Calculated properties

At the DFT-PBEsol level, Pb_In in scandium indium gallium oxide ScInGa2O6 (space group R3, rhombohedral) (1/4 substitution) shows a net spin moment of the cell of 0.926 μB and a largest spin moment on one atom of 0.211 μB.

According to DFT (LDA), a sheet of hafnium zirconium sulfide HfZrS4 (space group C2/m, monoclinic) (thickness 1 layer) has an electron affinity of 5.63 eV.

At the PBE+U level, the (100) surface of magnesium cobalt oxide MgCoO2 (space group Pmn2_1, orthorhombic) (thickness t = 4.9 Å) (remark: not the ground state) shows a largest spin moment on one atom of 2.621 μB.

At the MS2 level, neutral Si_i in SnSi3Ge4 (space group P-43m, cubic) (32-atom supercell, referenced to the pure elements) (remark: doubtful: it includes the strain energy of another functional's geometry) shows a formation energy of 4.31 eV.

According to SevenNet-0 (machine-learned potential), SiGe3N4O2 (space group P1, triclinic) has a shear modulus (Hill average) of 59.98 GPa, a Young's modulus (Hill average) of 145.3 GPa, a highest zone-centre vibration of the computed cell of 924.9 cm⁻¹, an energy of mixing from Ge2N2O and Si2N2O in the Cmc21 structure of 2.103 meV/atom, a Poisson's ratio (Hill average) of 0.211 and a longitudinal speed of sound in a polycrystal of 6.364 km/s.

According to DFT-r2SCAN, the (11-20) surface of SnGeSi (space group P3m1, trigonal) (d_slab = 4.2 Å, hydrogen termination) has a theoretical smallest direct gap of 2.218 eV.

At the DFT-r2SCAN level, a neutral Cs vacancy in α-CsCl (space group Pm-3m) (32-atom cell) shows a mean outward shift of the defect site's first shell of neighbours of 0.121 Å and a largest shift of a host atom of 0.227 Å.

At the DFT-PBEsol level, C_N in titanium(III) nitride (1/16 substitution) shows a lattice constant a of 4.210 Å, a mean distance from the doped site to its 6 nearest neighbours of 2.090 Å and a change in volume per atom of 0.412 %.